First-principles data

Formula, Symmetry, System, Theory, Density of states within about 0.2 eV of the Fermi level [states/eV per atom], Energy relative to the unstrained cell [meV/atom], "Mean in-plane stress, positive in tension [GPa]"
orthorhombic Y2ZrScP2 (yttrium zirconium scandium phosphide), Immm, "biaxial ε∥ = -1.6%, (001) plane", hybrid DFT (HSE06), 0.827, 5.826, -2.921